{"compound": "Ca2TaSbO7", "space_group": "Imma", "method": "r2SCAN meta-GGA", "net moment [μB per atom]": 0.00}
{"compound": "Ge2SiO6", "space_group": "P42/mnm", "method": "r2SCAN+rVV10", "net moment [μB per atom]": 0.00}
{"compound": "K4CuCl5", "space_group": "Cmcm", "method": "r2SCAN meta-GGA", "net moment [μB per atom]": 0.00}
{"compound": "Cd16Ge15RuN32", "space_group": "P1", "method": "r2SCANh", "net moment [μB per atom]": 0.00}
{"compound": "V18PtSi18As17", "space_group": "P4mm", "method": "r2SCAN meta-GGA", "net moment [μB per atom]": 0.00}
{"compound": "Ni2SiAs", "space_group": "P21/c", "method": "r2SCAN meta-GGA", "net moment [μB per atom]": 0.00}
{"compound": "Li2ZnGeS4", "space_group": "Pmn21", "method": "r2SCAN meta-GGA", "net moment [μB per atom]": 0.00}
{"compound": "CuZn14InS16", "space_group": "I-42m", "method": "r2SCANh", "net moment [μB per atom]": 0.00}
{"compound": "AgPaO3", "space_group": "R-3c", "method": "r2SCAN+rVV10", "net moment [μB per atom]": 0.00}
{"compound": "LiAlSnF8", "space_group": "P-1", "method": "r2SCAN meta-GGA", "net moment [μB per atom]": 0.00}
{"compound": "KMg2Be5P5", "space_group": "P63/mmc", "method": "r2SCAN+rVV10", "net moment [μB per atom]": 0.00}
{"compound": "Ag14In6Ga7IrO28", "space_group": "P-3", "method": "HSEsol", "net moment [μB per atom]": 0.00}
{"compound": "TlCa5Co2(SeO3)8", "space_group": "C2", "method": "r2SCAN+U", "remark": "the magnetic order is undecided", "net moment [μB per atom]": 0.15}
{"compound": "Ti5AlGeSi8", "space_group": "Amm2", "method": "r2SCAN meta-GGA", "net moment [μB per atom]": 0.00}
{"compound": "K2NbO3Cl", "space_group": "I4mm", "method": "r2SCAN meta-GGA", "net moment [μB per atom]": 0.00}
{"compound": "Ca2Hg3CdO6", "space_group": "C2/m", "method": "r2SCAN meta-GGA", "net moment [μB per atom]": 0.00}